Calculated properties

When BO on Al-terminated θ-CuAl2(001) is calculated with r²SCAN+rVV10//rev-vdW-DF2 (remark: the same calculation in rev-vdW-DF2 missed its lab check), the formation energy (against BH3(g), H2O(g) and H2(g)) is -1.73 eV.

When an O vacancy in amorphous In-Zn oxide (In:Zn = 1:2) (mean over sites, Fermi level at the conduction band minimum, against ½O2) is calculated with DD-PBE0 (remark: a learned potential made the glass; not checked against measurements), the formation energy (charge +2) is 3.28 eV.

We ran rev-vdW-DF2 on Hf(NH3)F adsorbed on Hf/N-terminated HfN(100) (remark: this method missed its lab check; the program warned about an electronic state) and found that its formation energy (against Hf(s), HF(g), NH3(g) and H2(g)) is -1.89 eV.

When a single water molecule incorporated molecularly or as two hydroxyl groups in amorphous indium gallium zinc oxide (In:Ga:Zn = 1:1:4) (at a site beside a void where it rests at charge 0 as two hydroxyls, with O bonded to Zn at 1.97 Å, Zn at 1.98 Å, Zn at 2.00 Å, and O bonded to Zn at 1.88 Å, Zn at 2.10 Å, Ga at 2.14 Å, Fermi level at the conduction band minimum, against water vapour) is calculated with r²SCAN (remark: a learned potential made the glass; not checked against measurements, and a related check on crystals missed; without dispersion; one site in one model), the formation energy (charge 0) is -1.53 eV.

When N_O in amorphous In-Ga-Zn-O (In:Ga:Zn = 1:1:2) (at an O site originally bonded to Zn at 1.92 Å, Zn at 1.95 Å, In at 2.11 Å, Fermi level at the conduction band minimum, against ½N2 and ½O2) is calculated with DD-PBE0 (remark: a learned potential made the glass; not checked against measurements, and a related check on crystals missed; one site in one model; includes a lasting rearrangement of the glass), the formation energy (charge +1) is 5.30 eV.

When interstitial fluorine in amorphous InGaZnO4 (mean over sites, Fermi level at the conduction band minimum, against ½F2) is calculated with HSE06 (remark: a learned potential made the glass; not checked against measurements), the formation energy (charge -1) is -3.13 eV.

When CH3C(C)C adsorbed on the Ni(111) surface is calculated with RPBE//rev-vdW-DF2 (remark: the same calculation in rev-vdW-DF2 missed its lab check), the formation energy (against CH4(g) and H2(g)) is 5.92 eV.

We ran RPBE//rev-vdW-DF2 on C adatom on Mo(110) already carrying 12.5 CO species/nm² (1.12 nm² cell) (remark: the same calculation in rev-vdW-DF2 missed its lab check on clean surfaces) and found that its formation energy (against CH4(g) and H2(g)) is 2.56 eV and its change in adsorption energy from the clean surface (positive if weaker) is 1.28 eV.

When interstitial oxygen in amorphous indium gallium oxide (In:Ga = 2:1) (at a site where it rests at charge 0 as a peroxide ion, with O bonded to In at 2.10 Å, In at 2.12 Å, and O bonded to In at 2.27 Å, In at 2.33 Å, Fermi level at the conduction band minimum, against ½O2) is calculated with HSE06 (remark: a learned potential made the glass; not checked against measurements, and a related check on crystals missed; one site in one model), the formation energy (charge 0) is 1.22 eV and the formation energy (charge -2) is -0.29 eV.

When Ir(cyclo[CCH2CH2CHCHCH2CH2CH])Cp adsorbed on Ir(211) is calculated with rev-vdW-DF2 (remark: this method missed its lab check), the formation energy (against Ir(s), CH4(g) and H2(g)) is 9.72 eV.

When the W self-adatom on the (211) face of BCC W (ideal cut) is calculated with PBEsol (remark: not checked against measurements), the formation energy (against the bulk) is 1.16 eV.

When Ni(CH2CHCH2)Cp adsorbed on Al/Ni-terminated NiAl(110) precovered with 3.2 I per nm² (0.94 nm² cell) is calculated with optB88-vdW//rev-vdW-DF2 (remark: the same calculation in rev-vdW-DF2 missed its lab check on clean surfaces), the formation energy (against Ni(CH2CHCH2)Cp(g)) is -0.85 eV and the change in adsorption energy from the clean surface (positive if weaker) is -0.15 eV.

We ran RPBE//rev-vdW-DF2 on CH3NC(CH3)NCH2O adsorbed on the Cu(111) surface (remark: the same calculation in rev-vdW-DF2 missed its lab check) and found that its formation energy (against CH4(g), NH3(g), H2O(g) and H2(g)) is 6.95 eV.

When H_i near the a-HfO2/a-InGaZn4O7 interface (0.5 Å into the amorphous InGaZn4O7 from interface 2, bonded to 1 O at charge +1, bonded to 2 Zn at charge -1, Fermi level at the VBM of amorphous InGaZn4O7, against H2 molecules) is calculated with r²SCAN (remark: one site in one model; not checked against measurements), the formation energy (charge +1) is -2.51 eV.

When an O vacancy in amorphous In-Zn oxide (In:Zn = 2:1) (mean over sites, Fermi level at the conduction band minimum, against ½O2) is calculated with r²SCAN (remark: a learned potential made the glass; not checked against measurements), the formation energy (charge +2) is 1.89 eV.

We ran r²SCAN+rVV10//rev-vdW-DF2 on SiH3SiH2 adsorbed on the Rh(211) surface (remark: the same calculation in rev-vdW-DF2 missed its lab check; some starts fell apart, so it may be short-lived; the slab's lower magnetic state isn't used) and found that its formation energy (against SiH4(g) and H2(g)) is -2.99 eV.